Simulation summary

rhodium monoarsenide in Pnma, no. 62; DFT-r2SCAN; shear modulus 69 GPa; Young's modulus 182 GPa
InAsSe in Pnma; r2SCAN's bands fitted to HSE06's (with spin-orbit coupling); band gap of the bands used, in HSE06 with spin-orbit coupling 1.22 eV